crystal; space group; system; functional; remark; log10 of the solubility in I atoms per host atom (100 °C); log10 of the solubility in I atoms per host atom (400 °C); log10 of the solubility in I atoms per host atom (800 °C)
cubic Ir; Fm-3m, cubic; interstitial iodine atom (I_i), under 1 bar each of HI and H2, if no compound forms; DFT-r2SCAN; "not checked against measurements; the small cell strains the interstitial, raising its energy"; -179.7; -102.4; -66.4
cubic TiN; Fm-3m, cubic; interstitial iodine atom (I_i), I takes a site of N and pushes that atom out, under 1 bar of I2, if no compound forms; r2SCAN+rVV10 on rescaled r2SCAN geometries; "not checked against measurements; the small cell strains the interstitial, raising its energy"; -206.8; -116.7; -74.9